Si (silicon), Cl<sub>i</sub>–S<sub>Si</sub> pair, charge state 0, Cs symmetry by r2SCAN => mean S–Si distance over 2 neighbors of the defect S atom in a 64-site cell with one k-point 2.169 Å, Cl–Si bond length at the defect (64-site supercell, single k-point) 2.135 Å, total spin magnetic moment 1 μ_B